First-principles data

tetragonal intermetallic NiAl₂ (I4/mmm, tetragonal), (100) facet, 4.0 Å film | HSE06 (remark: doubtful: it includes the strain energy of another functional's geometry) | E_surf: 1.56 J m⁻²
rhombohedral intermetallic VIn₃Ga (R3̄m, rhombohedral) | r2SCAN | E_f: -0.03 eV atom⁻¹
orthorhombic intermetallic Ti₂Pd₃ (Cmcm, orthorhombic) | PBEsol | DOS within ~0.4 eV of E_F: 0.920 states/eV per atom
tetragonal KCuSi₂ (potassium copper silicide) (P4/mmm, tetragonal) | r2SCAN | electron effective mass: 0.45 m₀
rhombohedral In₃Al₂P₄Sb (R3m, rhombohedral), (112̄0) facet, 8.3 Å film | HSE06 | average nearest-neighbor distance: 2.466 angstrom | vertical distance between the film's topmost and bottommost nuclei: 7.205 angstrom | smallest interatomic separation: 2.323 angstrom
monoclinic intermetallic MoWCo₃Pt₄ (Cm, monoclinic) | PET-OMat-S (machine-learned potential) | isotropic shear modulus μ (Hill approximation): 107.3 GPa | Hill-averaged Young's modulus: 279.5 GPa | maximum zone-centre vibrational frequency of the computational cell: 226.1 cm-1 | excess enthalpy over a mechanical mixture of C2/m W₂Co₃Pt₄ and C2/m Mo₂Co₃Pt₄: 0.094 meV atom⁻¹ | Poisson's ratio (Voigt–Reuss–Hill average): 0.303 | speed of sound (longitudinal, polycrystalline): 4.813 km/s
orthorhombic TaNb₂Ge₆ (tantalum niobium germanide) (C222, orthorhombic) | LDA | DOS within ~0.2 eV of E_F: 0.419 states/eV per atom
rhombohedral LiCaCl₃ (lithium calcium chloride) (R3c, rhombohedral) | LDA | computed widest band gap in the vicinity of the Fermi level: 5.661 eV | computed HOMO-LUMO energy gap ΔE_HL: 5.661 eV
LaSc5Al4 (P4/mmm), (101) surface, 13.2 Å film | HSE06 | computed bandgap: 0.00 eV
monoclinic Pb₆S₅Te (P2/m, monoclinic), (110) facet, 11.0 Å film | r2SCAN | E_surf: 0.36 J m⁻²
SrAuCuSi2 (I-4m2), (100) surface, 6.4 Å film | HSE06 | work function φ: 3.84 eV
GeSe (Cm), neutral Se vacancy (4-fold site), 30-atom cell, Ge-rich | WC (remark: doubtful: it includes the strain energy of another functional's geometry) | defect formation enthalpy ΔH_f: 1.65 eV
orthorhombic ordered K₀.₅Na₀.₅C (Pnma, orthorhombic) | PBEsol+D3(BJ) | computed widest band gap in the vicinity of the Fermi level: 3.963 eV | computed HOMO-LUMO energy gap ΔE_HL: 3.963 eV
hexagonal intermetallic TaNi₆Zn (P6̄m2, hexagonal), V_Ni× center (site 1 of 2), 24-atom cell | PBEsol (remark: doubtful: the average over energy may be far from the value at the Fermi level itself, and can even change the other way) | DOS within ~0.4 eV of E_F: 0.780 states/eV per atom
Sc2Ge (P4/nmm), (001) surface, 14.8 Å film | LDA | DOS within ~0.2 eV of E_F: 0.770 states/eV per atom
Ga4Al2PAs5 (R3) | PET-OMat-S (machine-learned potential) | isotropic shear modulus μ (Hill approximation): 40.34 GPa | Hill-averaged Young's modulus: 99.75 GPa | c11: 121.4 GPa | c12: 40.91 GPa | c13: 25.73 GPa | c33: 140.3 GPa
Ga2AsSb (Pmn21), (110) surface, 8.1 Å film | HSE06 | E_surf: 0.75 J m⁻²
tetragonal intermetallic RuPtNi₃Al₅ (P4mm, tetragonal), (110) facet, 6.3 Å film | PET-OMat-S (machine-learned potential) | E_surf: 1.52 J m⁻²
orthorhombic intermetallic MnRh₆Al₅ (Cmmm, orthorhombic), (010) facet, 12.6 Å film | PBEsol | E_surf: 2.21 J m⁻²
Fe3Ni20B6 (Fm-3m), neutral Ni vacancy (3-fold site), 29-atom cell, from the pure elements | r2SCAN-L (remark: doubtful: it includes the strain energy of another functional's geometry) | defect formation enthalpy ΔH_f: 1.57 eV
MgPt5Zn4 (P4/mmm), (101) surface, 8.5 Å film | r2SCAN | work function φ: 4.27 eV
cubic ordered Ni₃Si₀.₅Ge₀.₅ (Fm3̄m, cubic) | MACE-MPA-0 (machine-learned potential) | isotropic shear modulus μ (Hill approximation): 89.14 GPa | Hill-averaged Young's modulus: 232.6 GPa | maximum zone-centre vibrational frequency of the computational cell: 303.7 cm-1 | excess enthalpy over a mechanical mixture of Pm3̄m Ni₃Si and Pm3̄m Ni₃Ge: 5.883 meV atom⁻¹ | Poisson's ratio (Voigt–Reuss–Hill average): 0.304 | speed of sound (longitudinal, polycrystalline): 6.122 km/s
Y3Cu3Sb4 (I-43d), As substituting for Sb, 1 in 16 | PBEsol | energy of substitution: -0.09 eV
CuAuAg7 (P312) | HSE06 | volume: 17.1 Å³ per atom